clean monoclinic HfO2(-111) surface, C atom (bonded to 2 F and C, and to Hf of the surface) of intact adsorbed hexafluorobutadiene, adsorbate coverage of 0.76 per nm² by r2SCAN on r2SCAN+rVV10 geometries (remark: at best metastable, as a reacted form is lower) -> Bader effective charge of carbon in the ground state 0.80 e, final-state partial charge on C from Bader analysis, including the charge of the core hole 0.14 e, adsorbate's uptake of Bader electrons in response to core ionisation (overstates the charge transfer) 0.27